1. H_i near the amorphous SiO2/amorphous InGaZnO4 interface, model 2, site in a-SiO2 at 0.4 Å from interface no. 2, bound to 1 O in the +1 state and to 1 Zn in the -1 state: r2SCAN (remark: one site in one model; one charge is only metastable; its depth differs with its charge; the same calculation in HSE06 missed its lab check) transition level above valence band of amorphous InGaZnO4 (+1/-1) 2.42 eV